DFT results

Within optPBE-vdW, the (010) face of CuZn3Ga [Cmcm] (thickness t = 11.5 Å) is found to have a work function of 4.31 eV.

Within PET-OMAD-S (machine-learned potential), Ba4Mg4Pb3Ge [I4mm] is found to have a transverse speed of sound in a polycrystal of 1.743 km/s and an elastic Debye temperature of 181.5 K.

Te substituting for As (next to 1 Al and 3 Ga) in Ga3Al2PAs4 [Cm] (1 in 12) was studied in hybrid DFT (HSE06), where its calculated widest gap near the Fermi level equals 1.884 eV and its calculated gap between filled and empty levels equals 0.000 eV.

Mg2InN [P63/mmc] was studied in MS-B86bl, where its density of states within about 0.2 eV of the Fermi level equals 0.265 states/eV per atom.

The (100) face of CaAlSiN3 [P21] (thickness t = 4.9 Å) was studied in DFT (r2SCAN), where its electron affinity equals 1.08 eV.

Within LAK, Li4SnPbS4Se2 [Cm] is found to have a volume of 24.3 Å³/atom.

Within PET-OMat-S (machine-learned potential), the (101) face of HfSb2 [I4/mcm] (thickness t = 4.5 Å) is found to have a surface energy of 0.80 J/m2.

Within HISS+SOC, HfNb2Si2 [P4/mbm] is found to have a density of states within about 0.2 eV of the Fermi level of 0.156 states/eV per atom.

Within vdW-DF2, the (10-10) surface of TiIrP [P-62m] (16.1 Å film) (remark: doubtful: it includes the strain energy of another functional's geometry) is found to have a surface energy of 1.59 J/m2.

In substituting for S (site 1 of 3) in HfS3 [P21/m] (4.17% In) was studied in RS-DDH, where its largest spin moment on one atom equals 0.090 μB.

Within DFT (r2SCAN), SrMgCdSbBi [Cm] is found to have a lattice constant a of 8.271 Å, a lattice constant b of 4.777 Å, a lattice constant c of 7.938 Å, a density of 5.878 g/cm³, a mean distance to the nearest neighbour of 3.014 Å and a mean distance from Mg to its 4 nearest neighbours of 2.932 Å.

The (10-10) face of VIrGa [P-62m] (thickness t = 12.4 Å) was studied in hybrid DFT (HSE06), where its work function equals 4.51 eV.